Calculated properties

Crystal & Space group & Case & Theory & Remark & Result \\
\hline
monoclinic hafnium oxide & P2_1/c, no. 14 & In–F defect pair (In_Hf–F_O), charge 0, on the O site with 3 Hf at 2.04 to 2.14 Å, atom: Hf with 6 O at 2.05 to 2.19 Å and 1 F at 2.15 Å, 2.1 Å from the defect & r2SCAN & - & ground-state Bader charge of Hf 2.67 e; change in Hf Bader charge relative to the perfect crystal 0.02 e \\
reaction Rh(C2H4)2(Cp)* → Rh(C2H4)2* + (Cp)* on Al/Rh-terminated RhAl(110) & - & - & r2SCAN+rVV10//rev-vdW-DF2 & this method puts whole depositions too far uphill & reaction energy with each species adsorbed separately -1.64 eV \\
dissociative electron attachment to gas-phase SnBrI3 yielding SnI3⁻ + Br & - & - & PBE0-D3(BJ)//ωB97X-D3(BJ) & not checked against measurements & thermodynamic threshold (T = 0 K) -0.97 eV \\
amorphous 2:1:1 indium-gallium-zinc oxide & - & nearest metal to an H on metal at an O vacancy holding one H (charge -1; with two electrons trapped on metals) & HSE06 on r2SCAN geometries & such values missed their lab check; a learned potential made the glass; most sites may ionize in a larger cell; some sites include a lasting rearrangement of the glass; most sites are probably less stable than at charge +1 & average magnitude of C_Q(⁶⁷Zn) over 6 such Zn sites 17.1 MHz; ⁶⁷Zn NMR quadrupolar coupling magnitude abs(C_Q), lowest of 6 Zn sites 6.7 MHz; greatest magnitude of C_Q = e²qQ/h for ⁶⁷Zn among 6 sites where the species is Zn 25.7 MHz; 1σ dispersion in the magnitude of C_Q (e²qQ/h) for ⁶⁷Zn over 6 zinc sites 6.3 MHz \\
initially bare TiN(100), then modified (N replaced by 3 Cl: 2.8 per nm²) & - & recoil ejection of Cl from the surface, kick along the outward normal to the Cl atom, which has 2 Cl-Ti bonds to the surface and is outermost, 0.71 nm² cell at 0 K & r2SCAN molecular dynamics & not checked against measurements & outward kinetic energy of the emitted chlorine atom far from the surface, estimated for a recoil of 7.208 eV 0.60 eV \\
α-cristobalite SiO2(101) surface with 4.9 single silanols/nm² & - & etch step (*O)2SiF2 + CF4(g) → (*O)SiF3 + *OCF3 (CF4 breaking the Si-O back bond; once the site has reacted with 1 HF), 1.63 nm² cell & HSE06-D3(BJ)//r2SCAN+rVV10 & - & calculated energy gap Eg of the thin slab with its surface states prior to the reaction 7.72 eV; highest occupied level of the slab relative to the vacuum level before reaction -9.16 eV; position of the slab's lowest empty level prior to reaction, with the vacuum level set to zero -1.44 eV; calculated band gap of the thin slab at the transition state, including surface states 3.43 eV; calculated energy gap Eg of the thin slab with its surface states after reaction, before product desorption 7.67 eV \\
gaseous AlH(NHtBu) & - & name: (tert-butylamido)hydridoaluminium & CCSD(T)//ωB97X-D3(BJ) & not checked against measurements & ionization energy without geometry relaxation 7.38 eV; adiabatic ionization potential 6.23 eV; vertical electron affinity EA_v 0.68 eV; AEA 1.09 eV; anion vertical electron detachment energy (VEDE) 1.39 eV \\
wurtzite-type GaN with calcium substituted on 8.33% and tantalum on 4.17% of the cation sites & - & stress-free, one quasi-random Ga42Ca4Ta2N48 cell, single domain & HSE06 & the same calculation in r2SCAN+rVV10 missed its lab check & piezo coefficient d33 4.4 pm/V; piezo coefficient d31 -2.0 pm/V; piezo coefficient d15 -3.2 pm/V; thin-film piezoelectric coefficient d33,f along c, substrate-clamped 3.07 pm/V \\
near-interface oxygen vacancy in a-HfO2/a-Al2O3 & - & 0.5 Å into the amorphous Al2O3 from interface 2, at a site bonded to 2 Al + 1 Hf & HSE06 & one site in one model; this method missed its lab check & defect effective U parameter centered on charge state 0 2.21 eV; defect effective U parameter centered on charge state -1 -0.15 eV \\
SiH3/anatase TiO2(101) adsorption system with a bare substrate & - & coverage 0.86 per nm², intact & RPBE-D3//r2SCAN+rVV10 & not checked against measurements; a self-trapped state could be lower; the gap nearly closes, so it's sensitive to the cell and method & adsorption energy, negative when adsorption is favourable -2.52 eV \\
CHCHCCH* → CHCCHC* + H* on Cu(111) & - & - & harmonic transition-state theory on rev-vdW-DF2 & this method missed its lab check on barriers & log10 of the forward rate constant in s⁻¹ at 200 °C -3.1; log10 of the forward rate constant in s⁻¹ at 300 °C -0.2; log10 of the forward rate constant in s⁻¹ at 400 °C 1.8; 300 °C reverse rate constant per site at unit coverages, log10(k/s⁻¹) 7.7 \\
free-standing 1T-SnSe2 monolayer with Bi at the Sn site & - & - & rev-vdW-DF2 & such values missed their lab check & charge-state transition level (+/0) referenced to the VBM 0.11 eV; charge-state transition level (+/0) under the CBM 0.60 eV; ε(+1/0) vs. vacuum -6.06 eV; charge-state transition level (0/−) referenced to the VBM 0.33 eV; charge-state transition level (0/−) under the CBM 0.38 eV; ε(0/-1) vs. vacuum -5.85 eV \\